We ran r2SCAN on BaZnOS(011) (Cmcm, #63) and found that its surface energy is 0.62 J/m².
We ran r²SCAN+rVV10 on stannite-type Cu<sub>2</sub>CdGeTe<sub>4</sub>(102) and found that its surface energy is 0.50 J/m².
When TiMo<sub>7</sub>(100) (P4/mmm, #123) is calculated with r2SCAN, the surface energy is 2.96 J/m².
We ran r2SCAN on Co<sub>6</sub>AlGe(100) (P4/mmm, #123) and found that its surface energy is 1.96 J/m².
When CaWO<sub>4</sub>(112) (I4<sub>1</sub>/a, #88) is calculated with r2SCAN, the surface energy is 0.67 J/m².
When ZrRhGa(11-20) (P-62m, #189) is calculated with r2SCAN, the surface energy is 1.90 J/m².
We ran r2SCAN on SiO<sub>2</sub>(100) (I-42d, #122) (remark: may be polar) and found that its surface energy is 3.25 J/m². In the lab, SiO2 (amorphous) shows a mean surface energy of 0.259 J/m² (296 K, surface enthalpy, dried precipitated silica gel, heat of solution calorimetry).
When ordered Cd<sub>0.2</sub>Zn<sub>0.8</sub>S(100) (I-4, #82) is calculated with r2SCAN, the surface energy is 0.70 J/m².
When W<sub>2</sub>N<sub>3</sub>(011) (Cm, #8) is calculated with r2SCAN, the surface energy is 2.40 J/m².
We ran r2SCAN on the (110) surface of SrCu2S2 (I41/amd) and found that its surface energy is 0.47 J/m².
We ran r2SCAN on the (001) surface of Li2AlF5 (Cmcm) and found that its surface energy is 0.35 J/m².
We ran r2SCAN on Sc<sub>2</sub>Fe<sub>3</sub>Si(0001) (P6<sub>3</sub>/mmc, #194) and found that its surface energy is 2.17 J/m².